Calculated properties

Calculations on Ti2CrN (R-3m) with r2SCAN-L yield a total magnetic moment per atom of 0.43 μ_B/atom.
Calculations on ZnHgTi2O6 (zinc mercury titanium oxide) (R3) with DFT-r2SCAN yield a calculated energy band gap of 2.87 eV.
With DFT-PBEsol, we obtain for In4GaP3As2 (R3m) (+3% uniaxial strain along [11-20], other dimensions held) an energy difference ΔE with respect to the unstrained lattice of 7.415 meV/atom and a uniaxial tensile stress (negative in compression) of 3.047 GPa.
With DFT-HSE06, we obtain for intermetallic CaMgZnAl (F-43m) (at a pressure of 1.5 GPa) (remark: without LO-TO splitting) a highest optical phonon frequency at Γ of 265 cm^-1.
Calculations on intermetallic FeIr3 (R-3m) with DFT-r2SCAN yield a mean atomic volume of 13.8 Å^3/atom.
With DFT-r2SCAN, we obtain for Ta2Nb2Ru (I4/mmm) a mean atomic volume of 17.0 Å^3/atom.
With DFT-PBEsol, we obtain for W2TiSi2C5 (R3m) (+3% [0001] uniaxial strain, lateral dimensions fixed) a lowest zone-center optical phonon frequency (negative if imaginary) of 46.39 cm^-1.
With DFT-PBEsol, we obtain for SrMgO2 (strontium magnesium oxide) (P4/mmm) a compression modulus of 112 GPa.
Calculations on TiW5Sb2 (P-4m2) with DFT-HSE06 yield a calculated energy band gap of 0.00 eV.
Calculations on ScBiOS2 (Ima2) with DFT-r2SCAN yield a mean atomic volume of 19.0 Å^3/atom.
With DFT-HSE06, we obtain for Ca2BiSbO6 (R-3) a formation energy from the elements of -2.03 eV per atom.
With DD-r2SCANH, we obtain for NaLiAu2Pb2Te4 (P2) ([100] axis strained uniaxially by -2%) a calculated minimum direct energy gap of 2.123 eV.